Simulation summary

When the reaction O-H* + VO(OiPr)3 → O-VO(OiPr)2* + iPrOH (first ligand exchange) on hydroxylated HfO₂ (monoclinic) (1̄11), 2.3 terminal + 2.3 bridging OH/nm^2 (cell cross-section 1.31 nm² parallel to the surface) is calculated with ωB97M-V//r2SCAN+rVV10 (remark: not checked against measurements; includes a rearrangement after desorption), the ΔE_des of the gaseous product is -0.38 eV. We ran HSE06-D3(BJ)//r2SCAN+rVV10 with a ωB97M-V cluster correction on the etch step (*O)3Si(NH2) + H2O(g) → (*O)3Si(OH) + NH3(g) (H2O replacing NH2) on α-cristobalite SiO₂ (101) slab, NH₂ coverage 4.9 nm⁻² (computational cell spanning 1.63 nm² in the surface plane) (remark: not checked against measurements; a better way to the gas may need less; the surface is metastable, as it has a lower form) and found that its E_des of the gaseous product is 0.26 eV. We ran rev-vdW-DF2//r2SCAN+rVV10 on the reaction N-H* + Hf(NMe2)4 → N-Hf(NMe2)3* + HNMe2 (first ligand exchange) on θ-TaN(0001), with a full layer of NH in the places of the next N (cell cross-section 0.89 nm² parallel to the surface) (remark: not checked against measurements; includes a rearrangement after desorption; its electronic state is in doubt) and found that its ΔE_des of the gaseous product is -0.33 eV. When the ligand transfer Cl* + SiI(CH3)3 → I* + SiCl(CH3)3, which hands I to a top Ni atom (originally bonded to 5 Cl) on NiCl2(10-14) (1.44 nm² cell) is calculated with HSE06-D3(BJ)//r2SCAN+rVV10 (remark: not checked against measurements; includes a rearrangement after desorption), the energy change on desorption of the gaseous product is -0.09 eV. When the reaction Si-N-H* + Ti(NMe2)4 → Si-N-Ti(NMe2)3* + HNMe2 (next cycle's ligand exchange; following N-H* + SiCl4 → N-SiCl3* + HCl and then N-SiCl3* + NH3 → N-SiCl2(NH2)* + HCl and then N-SiCl2(NH2)* + NH3 → N-SiCl(NH2)2* + HCl and then N-SiCl(NH2)2* + NH3 → N-Si(NH2)3* + HCl; the grafted Si is bonded to one NH of the surface) on NH₂/NH-terminated β-Si₃N₄(0001) (6.0 and 6.0 nm⁻², respectively) (calculated in a cell of 1.50 square nanometers) is calculated with HSE06-D3(BJ)//r2SCAN+rVV10 with a ωB97M-V cluster correction (remark: not checked against measurements; includes a rearrangement after desorption), the energy required to desorb the gaseous product is -0.26 eV. We ran HSE06-D3(BJ)//r2SCAN+rVV10 on the etch step (*Si)SiCl3 + Cl(g) → *Si• + SiCl4(g) (Cl• breaking the last Si-Si back bond; once the site has reacted with 2 Cl2) on Si0.5Ge0.5(100)-(2×1), with one Cl on each dimer atom (at a site where one Si atom starts bonded to Cl at 2.05, Cl at 2.06, Cl at 2.06, Si at 2.46 Å, 1.22 nm² cell) (remark: not checked against measurements; includes the strain of a crowded layer; one random arrangement of the alloy) and found that its energy change on desorption of the gaseous product is 0.41 eV. We ran RPBE//r2SCAN+rVV10 on the reaction O-H* + TiCp(NMe2)3 → O-Ti(C5H5)(NMe2)2* + HNMe2 (first ligand exchange) on hydroxylated α-Al₂O₃(0001) (15.3 bridging OH nm⁻²) (calculated in a cell of 1.37 square nanometers) (remark: not checked against measurements; includes a rearrangement after desorption; other bonds change too) and found that its energy required to desorb the gaseous product is -1.34 eV. When the etch step (*Si)3SiH + Br(g) → (*Si)3Si• + HBr(g) (Br• taking H) on Si(111) surface with each topmost Si atom bonded to one H atom (computational cell spanning 1.15 nm² in the surface plane) is calculated with rev-vdW-DF2//r2SCAN+rVV10 (remark: not checked against measurements; the product is barely a minimum), the E_des of the gaseous product is 0.36 eV. We ran RPBE//r2SCAN+rVV10 on the etch step (*NH)(*O)Si(OH)2 + H2O(g) + H2O(g) → (*NH)Si(OH)3 + *OH + H2O(g) (H2O breaking the Si-O back bond, with a second H2O as the proton's relay; once the site has reacted with 1 H2O) on NH₂/OH/NH-terminated a-Si₂N₂O (1.7, 3.4 and 3.4 groups/nm², respectively) (reaction site: Si, initial bonds to O: 1.62, 1.63 and 1.66 Å, to N: 1.71 Å, bond broken: 1.66 Å, cell area: 1.18 nm²) (remark: not checked against measurements; a better way to the gas may need less; its edge-sharing tetrahedra may be unusually reactive; one patch of a glass that a learned potential made; one site of one small amorphous model; the surface is metastable, as it has a lower form) and found that its E_des of the gaseous product is 0.18 eV. We ran rev-vdW-DF2//r2SCAN+rVV10 on the reaction SnH2* → Sn* + H2(g) (elimination from an adsorbed fragment; the group's H leaves with one of its own H atoms) bridging neighbouring atoms of two dimers in one row (Ge and Ge) on otherwise H-covered Ge(001)-2×1 (2.56 nm² cell) (remark: not checked against measurements; includes a rearrangement after desorption) and found that its ΔE_des of the gaseous product is -0.35 eV. We ran r2SCAN+rVV10 on the etch step *PdBr + *Br → PdBr2(g) (the Pd is an adatom, and takes Br from the terrace) on Pd(111) bearing 1.0 terrace Br per nm² (simulation cell with a 1.05 nm² cross-section parallel to the surface) (remark: not checked against measurements; r2SCAN+rVV10's magnetism here may be an artefact; the open-shell product is less sure) and found that its energy change on desorption of the gaseous product is 4.43 eV and its product desorption energy, starting from its lowest-energy adsorption mode found is 4.64 eV.